Simulation summary

A (11-20) slab of hexagonal MgBC [P-6m2] (8.5 Å film) was studied in DFT (PBEsol), where its density of states within about 0.2 eV of the Fermi level equals 0.254 states/eV per atom. A (010) slab of β-NbNO (10.0 Å film) was studied in HSE06@PBE, where its electron affinity equals 1.9 eV. A neutral vacancy on the Hg sublattice (VHg) in tetragonal cadmium mercury sulfide Cd2HgS3 [I-4m2] (under +1% of biaxial strain in the (001) plane, 30-atom cell) was studied in DFT (PBEsol), where its mean outward shift of the defect site's first shell of neighbours equals -0.147 Å and its largest shift of a host atom equals 0.162 Å. cubic TiSrO3 was studied in HSE03, where its computed widest gap near the Fermi level equals 3.076 eV and its computed gap between filled and empty levels equals 3.076 eV. As measured, TiSrO3 (Pm-3m) has a band gap of 3.25 eV (perovskite, indirect). Within r²SCAN+D3(BJ), a nanosheet of hexagonal gallium selenide GaSe [P-6m2] (1 layer) (remark: doubtful: it includes the strain energy of another functional's geometry) is found to have a formation energy of -0.6 eV per atom. Within DFT (r2SCAN), a Cd-for-Al substitution (CdAl) in trigonal ordered Ga0.5Al0.5As0.5Sb0.5 [P3m1] (1 in 9) (remark: doubtful) is found to have a net spin moment of the cell of 0.250 μB and a largest spin moment on one atom of 0.023 μB. monoclinic ordered In0.5Ga0.5AlO3 [Cm] was studied in DFT (PBE), where its volume equals 11 Å³ per atom. tetragonal CoCuAl2 intermetallic [P4/mmm] was studied in DFT (PBE) (remark: doubtful: it includes the strain energy of another functional's geometry), where its formation energy equals -0.4 eV per atom.